Simulation summary

According to HSE06, the (1 0 0) ScAsTe surface [P4/nmm] (slab thickness = 9.7 Å) (remark: doubtful: it includes the strain energy of another functional's geometry) has a surface energy of 0.91 J/m².

According to OFR2, Ru₆V₅Si [Cmmm] has a density of states within about 0.4 eV of the Fermi level of 1.056 states/eV per atom.